First-principles data

When Se substituting for S in RbTlS (P3m1) (1 in 9) is calculated with PBEsol, the substitution energy is -0.01 eV.
We ran PBEsol on the (010) surface plane of CaScNi2Al4 (Amm2, orthorhombic) (d_slab = 6.0 Å) and found that its surface formation energy is 1.63 J m-2.
We ran r²SCAN on the (10-11) surface plane of Fe3SnGe (R-3m, rhombohedral) (d_slab = 4.2 Å) (remark: doubtful) and found that its work function φ is 4.48 eV.
We ran BEEF-vdW on the (001) surface plane of Sr5Sn2 (C2/c, monoclinic) (d_slab = 12.6 Å) and found that its DOS within ~0.2 eV of E_F is 0.836 states/eV per atom.
We ran HSE06 on Co2Ni3Al5 (C2/m, monoclinic) and found that its atomic volume is 11.5 Å^3/atom.
We ran SevenNet-l3i5 (machine-learned potential) on Ba2PdSe (R-3m, rhombohedral) and found that its lowest zone-centre optic mode frequency (negative when imaginary) is 62.01 cm^-1.
We ran HSE06 on the (010) surface plane of PdCu5Zn6 (Cmmm, orthorhombic) (d_slab = 5.7 Å) and found that its DOS within ~0.2 eV of E_F is 0.277 states/eV per atom.
When neutral Vac_{Si} in Zr4C3Si (P6_3/mmc, hexagonal) (64-atom simulation cell, with respect to the elemental phases) is calculated with LDA (remark: doubtful: it includes the strain energy of another functional's geometry), the defect formation energy is 2.34 eV.
We ran HSE06 on D019 WIr3 (remark: doubtful: it includes the strain energy of another functional's geometry) and found that its formation energy is -0.41 eV/atom.
When Cr_{Sn} (site 1 of 2) in ZrSn3Se8 (P-1, triclinic) (site fraction 1/6) is calculated with LDA (remark: doubtful: the moment doesn't fit the electron count, so bands are partly filled on this k-mesh), the net μ_spin per cell is 2.585 Bohr magnetons and the maximum site-projected spin moment is 2.911 Bohr magnetons.
In experiments on Cu3Sn (ε), the formation enthalpy is -33 kJ/mol (298 K). We ran PBEsol on Cu3Sn (P6_3/mmc, hexagonal) and found that its formation energy is -0.02 eV/atom.
When Cd3Zn2S2Se3 (R3m, rhombohedral) is calculated with PET-MAD-S 1.6 (machine-learned potential) (remark: without LO-TO splitting), the highest phonon wavenumber at q = 0 (without LO–TO splitting) is 323 cm^-1.
When Mn substituting for Al in Pt3Al (P4/mbm) (1 in 8) is calculated with r²SCAN, the cell length a is 5.475 Å, the unit-cell edge length c is 7.895 Å, the ⟨d⟩ from the doped site to its 10 NNs is 2.713 Å and the ΔV_atom/V_atom is 0.285 %.
We ran r²SCAN on Pb_{Al} in AlVO4 (F-43m, cubic) (site fraction 1/8) (remark: doubtful) and found that its substitution energy is 6.45 eV.
We ran r²SCAN on neutral Sn_{Mn} in TiMnIrSn (F-43m, cubic) (supercell size: 32 atoms) and found that its mean radial displacement of the defect's first coordination shell (positive outward) is 0.088 Å and its largest host-atom relaxation distance is 0.116 Å.
When D019 MoIr3 is calculated with TM, the DOS within ~0.4 eV of E_F is 0.635 states/eV per atom.